Simulation summary

1. Ni₂Si in Pnma, No. 62, vacancy-mediated Be diffusion, Ni sublattice, paired with V_Ni, lattice parameters b < a < c: DFT-r2SCAN net atomic charge of Be from Bader analysis, lowest-energy state 1.57 e, magnetic moment of Be in the lowest-energy state 0 Bohr magnetons, defect-induced volume change upon relaxation, lowest-energy state -5.7 Å3, shortest Be-Ni distance in the lowest-energy state 2.28 Å, shortest Be-Si distance in the lowest-energy state 2.42 Å
2. CoSi2 in Fm-3m, Be migration by the vacancy mechanism, on Si's site, paired with a vacancy of Si: DFT-r2SCAN net atomic charge of Be from Bader analysis, lowest-energy state 1.54 e, magnetic moment of Be in the lowest-energy state 0 Bohr magnetons, defect-induced volume change upon relaxation, lowest-energy state -7.4 Å3, shortest Be-Co distance in the lowest-energy state 2.32 Å, shortest Be-Si distance in the lowest-energy state 2.46 Å
3. 4H-SiC, substitutional O on the C site complexed with substitutional Be on the Si site, 4H polytype, charge 0, on the C site with 4 Si at 1.88 to 1.90 Å and the Si site with 4 C at 1.88 to 1.89 Å, atom: Be with 3 C at 1.79 to 1.80 Å, part of the defect: DFT-r2SCAN ground-state Bader charge of Be 1.64 e
4. InP, P-site vacancy complexed with substitutional Be on the In site, charge 0, atom: Be with 3 P at 2.14 Å, part of the defect: DFT-r2SCAN (remark: the vacancy's electrons may be shared out unevenly) ground-state Bader charge of Be 1.57 e
5. TiSi in Pnma, No. 62, substitutional Be on the Ti site: DFT-r2SCAN Bader charge on Be 1.40 e, local magnetic moment on Be 0 Bohr magnetons, defect relaxation volume 0.4 Å3, nearest Be–Si separation 2.24 Å, nearest Be–Ti separation 2.52 Å
6. zinc-blende GaAs in F-43m, Be on Ga's site next to Ga on As's site, charge +1, atom: Be with 3 As at 2.21 to 2.22 Å and 1 Ga at 2.79 Å, part of the defect: DFT-r2SCAN (remark: the ground state's spin is unsure) ground-state Bader charge of Be 1.50 e
7. VN in P-6m2, Be migration by the vacancy mechanism, on N's site, paired with a vacancy of N: DFT-r2SCAN (remark: a structure wasn't relaxed in its final electronic state) QB(Be, TS) from Bader charge analysis 0.36 e, transition-state beryllium magnetic moment 0.01 Bohr magnetons, relaxation volume at the saddle point 8.7 Å3, minimum Be-N distance at the transition state 1.62 Å
8. Ta₂C in P-3m1, No. 164, Be hopping between interstitial positions: DFT-r2SCAN net atomic charge of Be from Bader analysis, lowest-energy state -0.20 e, magnetic moment of Be in the lowest-energy state 0 Bohr magnetons, defect-induced volume change upon relaxation, lowest-energy state 8.4 Å3, shortest Be-Ta distance in the lowest-energy state 2.26 Å, shortest Be-C distance in the lowest-energy state 2.50 Å
9. TaN in P-6m2, No. 187, vacancy-mediated Be diffusion, replacing tantalum, with a tantalum-site vacancy as its partner: DFT-r2SCAN (remark: a structure wasn't relaxed in its final electronic state) net atomic charge of Be from Bader analysis, lowest-energy state 1.72 e, magnetic moment of Be in the lowest-energy state 0 Bohr magnetons, defect-induced volume change upon relaxation, lowest-energy state -6.2 Å3, shortest Be-N distance in the lowest-energy state 1.72 Å
10. Pd2Si in P-62m, Be migration by the interstitial mechanism: DFT-r2SCAN QB(Be, TS) from Bader charge analysis 1.57 e, transition-state beryllium magnetic moment 0 Bohr magnetons, relaxation volume at the saddle point 13.7 Å3, minimum Be-Pd distance at the transition state 2.09 Å, minimum Be-Si distance at the transition state 2.17 Å
11. RuAl in Pm-3m, Be on Ru's site: DFT-r2SCAN Bader charge on Be 0.52 e, local magnetic moment on Be 0 Bohr magnetons, defect relaxation volume -1.5 Å3, nearest Be–Al separation 2.64 Å, nearest Be–Ru separation 2.90 Å